tetragonal P42/nmc Hf₀.₅Zr₀.₅O₂ (100) film sandwiched between W(110) electrodes under short-circuit conditions, 8 cation planes thick, ordered alloy, clamped to the polar phase's lattice, pseudocubic indices, fourfold axis in the plane along the polar phase's long axis, bcc W strained to fit the film, abrupt single-domain model, at the narrower of its two interfaces / r²SCAN+rVV10 (remark: not checked against measurements) / areal density of contacts from the film's Hf to the electrode's W 15.1 per nm² / shortest length of contacts from the film's Hf to the electrode's W 2.91 Å / mean length of contacts from the film's Hf to the electrode's W 3.38 Å